Simulation summary

ZnGa2SnP4 (No. 121) (temperature: 300) was studied in hybrid DFT (HSE06), where its lattice thermal conductivity in its best direction at 300 K by the Boltzmann equation in HSE06 equals 50.86 W/(m K), its mean lattice thermal conductivity with one isotope of each element at 300 K by the Boltzmann equation in HSE06 equals 57.08 W/(m K), its share of the heat-carrying phonons' scattering that is by four-phonon collisions at 300 K by the Boltzmann equation in HSE06 equals 12.6 %, its free path beyond which half of the heat is carried at 300 K by the Boltzmann equation in HSE06 equals 561.7 nm, its lattice thermal conductivity along a at 300 K by the Boltzmann equation in HSE06 equals 50.86 W/(m K) and its lattice thermal conductivity along b at 300 K by the Boltzmann equation in HSE06 equals 50.86 W/(m K).